{"compound": "CsLiCu2Br4", "space_group": "I222", "system": "(001) surface, 13.5 Å film", "method": "HSE", "surface energy per unit area [J/m²]": 0.06}
{"compound": "Pt3Cu", "space_group": "R-3m", "system": "(10-10) surface, 3.9 Å film", "method": "r²SCAN", "surface energy per unit area [J/m²]": 1.92}